Ca2SiO4 (P2_1/m, No. 11) by r2SCAN meta-GGA -> effective mass of electrons 0.58 mₑ
DyRh3Si2 (P6/mmm) by r2SCAN meta-GGA -> DOS at the Fermi level 0.24 per eV per atom
KInI2 (potassium indium iodide) (P4/mmm, No. 123) by r2SCAN+rVV10 -> I 5p-band center vs. VBM (occupied states) -2.70 eV
Ti2Si2AsSe (P4mm) by r2SCAN meta-GGA -> colour parameter L* 77, redness (a*) 0.00, b* value -1, C* (CIELAB color) 1
Ca4GaP (calcium gallium phosphide) (P4/mmm, No. 123) by r2SCAN meta-GGA -> unscreened free-electron (Drude) plasma energy 1.18 eV, lowest plasmon energy 11.55 eV, α_s (opaque sample) 67 %, daylight transmittance of a 10 nm film 53 %, spectral width of the hyperbolic regime 0.00 eV, mean interband ε″ (800–2500 nm) 8.3
Li2ScCl5 (lithium scandium chloride) (Cmcm, No. 63) by r2SCAN shifted to the HSE06 gap -> real part of the refractive index for E ∥ a at 589 nm 1.72, b-axis refractive index at 589 nm 1.75, refractive index n in the crystallographic c direction at λ = 589 nm 1.78
Mn2CrSi (Fm-3m) by r2SCAN meta-GGA -> reflectance dip wavelength 520 nm, reflectance at the dip 43 %
Zn3(AsO4)2 (P2_1/c, No. 14) by r2SCAN shifted to the HSE06 gap -> n at 589 nm along the indicatrix axis 43° from the crystallographic c axis 1.74, b-axis refractive index at 589 nm 1.76, refractive index at 589 nm for light polarized at 13° to a 1.78
LiSi2N3 (Cmc2_1, No. 36) by r2SCAN meta-GGA -> electron effective mass along [001] 0.42 mₑ, electron effective mass along [010] 1.1 mₑ, a-axis electron effective mass 1.7 mₑ
Na3Li5Cl8 (sodium lithium chloride) (R-3m, No. 166) by r2SCAN meta-GGA -> formation enthalpy -2.06 eV per atom
LaIrSn (P-62m) by r2SCAN meta-GGA -> Re(ε) at 633 nm 10, ε_2 at 633 nm 19
Cs2CuPdO4 (cesium copper palladium oxide) (Amm2, No. 38) by r2SCAN+U -> DOS at the Fermi level 0.67 per eV per atom